DFT results

Compound & Case & Functional & Remark & Result \\
\hline
Pt_5 on clean tetragonal W$_2$N(001) (β-Mo$_2$N structure) & most stable cluster geometry obtained, surface reaction not included & GGA-PBEsol & the same calculation in r2SCAN+rVV10 missed its lab check; rests on an intact structure that is metastable against reacting with the surface; the surface is metastable, as it has a lower form & −E$_{form}$ per atom of the adsorbed cluster, relative to isolated adatoms (positive = stable) -0.07 eV; E_(N−1) + E$_1$ − E$_N$ (adsorbed clusters and isolated adatom) 0.41 eV; E/atom above the bulk metal -0.36 eV; dissociation energy into adsorbed 3-atom and 2-atom clusters 1.84 eV \\
gas-phase dissociative ionization e⁻ + SiMe2 → SiMe + CH3⁺ + 2 e⁻ & - & r2SCAN-D4//ωB97X-D3(BJ) & not checked against measurements & thermochemical reaction threshold ΔE(0 K) 13.06 eV \\